{"compound": "InP", "system": "O_P–Si_In center, charge +1, spin 1/2, about Cs symmetry, nucleus: P with 4 In at 2.54 to 2.57 Å, 2.54 Å from the atom with the most spin, mean of 2 alike", "method": "DD-PBE0 on HSE06 geometries", "remark": "this charge is never the stable one; the isotropic part lacks core polarization", "³¹P isotropic hyperfine interaction a_iso [MHz]": 62.8, "³¹P dipolar HFC A_dip (A∥ = A_iso + 2A_dip) [MHz]": 15.6}
{"compound": "zinc-blende GaP", "space_group": "F-43m", "system": "N on P's site next to a vacancy of Ga, charge -2, spin 1/2, about C1 symmetry, nucleus: P with 4 Ga at 2.36 to 2.38 Å, 3.94 Å from the atom with the most spin", "method": "HSE06", "remark": "the isotropic part lacks core polarization", "³¹P isotropic hyperfine interaction a_iso [MHz]": 21.2, "³¹P dipolar HFC A_dip (A∥ = A_iso + 2A_dip) [MHz]": 10.8}
{"compound": "Si2N2O", "space_group": "Cmc21", "system": "P on Si's site next to P on Si's site, charge -1, spin 1/2, about C1 symmetry, nucleus: P with 1 O at 1.62 Å and 1 N at 1.73 Å, part of the defect and with the most spin", "method": "r²SCAN on HSE06 geometries", "remark": "this charge is never the stable one; the isotropic part lacks core polarization", "³¹P isotropic hyperfine interaction a_iso [MHz]": 368, "³¹P dipolar HFC A_dip (A∥ = A_iso + 2A_dip) [MHz]": 294}